First-principles data

We ran DFT (PBEsol) on monoclinic CoPd3Ge2Si2 (Pm, No. 6) and found that its mean density of states in a window of roughly ±0.2 eV centred on E_F is 0.297 states/eV per atom.

We ran DFT (r2SCAN) on tetragonal HfMoN2 (P4/mmm, No. 123) (on the lattice of TiMoN2) and found that its mean density of states in a window of roughly ±0.2 eV centred on E_F is 0.531 states/eV per atom and its average v_F is 5.582 10⁵ m/s.

We ran DFT (r2SCAN) on CaC2-type LuC2 and found that its mean density of states in a window of roughly ±0.2 eV centred on E_F is 0.223 states/eV per atom and its average v_F is 10.44 10⁵ m/s.

When orthorhombic ScVSn2 (Pmn21, No. 31) (no spin) is calculated with DFT (PBE), the mean density of states in a window of roughly ±0.2 eV centred on E_F is 0.968 states/eV per atom.

We ran DFT (r2SCAN) on Ni2Cu3 (I4/mmm) (+3% uniaxial strain along [110]) (remark: doubtful) and found that its mean density of states in a window of roughly ±0.2 eV centred on E_F is 0.724 states/eV per atom.

We ran DFT (PBEsol) on monoclinic Pd2MnNiO4 (C2/m, No. 12) (on the lattice of Pd2CoNiO4) and found that its mean density of states in a window of roughly ±0.2 eV centred on E_F is 0.538 states/eV per atom, its DOS spin polarization near E_F is -9.86 % and its largest single-site spin moment (m_max) is 2.661 Bohr magnetons.

When monoclinic SbGaNP (Pm, No. 6) (+1.5% uniaxial strain along [001], other dimensions held) is calculated with DFT (PBEsol), the mean density of states in a window of roughly ±0.2 eV centred on E_F is 0.116 states/eV per atom, the elastic strain energy is 1.122 meV per atom and the applied uniaxial stress (σ > 0 for tension) is 1.266 GPa.

We ran DFT (PBEsol) on Eu2CrMnSb4 (Imm2) (remark: doubtful) and found that its mean density of states in a window of roughly ±0.2 eV centred on E_F is 0.983 states/eV per atom and its DOS spin polarization near E_F is 3.06 %.

We ran DFT (PBEsol) on MoRu (P-6m2) and found that its mean density of states in a window of roughly ±0.2 eV centred on E_F is 0.912 states/eV per atom, its average v_F is 4.981 10⁵ m/s and its E − E(Amm2) is -100.5 meV per atom.

When hexagonal Ni4Bi3Sb (P-6m2, No. 187) (on the lattice of Pd4Bi3Sb) is calculated with DFT (r2SCAN), the mean density of states in a window of roughly ±0.2 eV centred on E_F is 0.682 states/eV per atom.

When YNi2B2C (I4/mmm) (at 9 GPa) is calculated with DFT-LDA, the mean density of states in a window of roughly ±0.2 eV centred on E_F is 0.448 states/eV per atom.

We ran revPBE+SOC on cubic MnAg2Sn (Fm-3m, No. 225) and found that its mean density of states in a window of roughly ±0.2 eV centred on E_F is 0.338 states/eV per atom, its average v_F is 6.837 10⁵ m/s and its largest single-site spin moment (m_max) is 3.981 Bohr magnetons.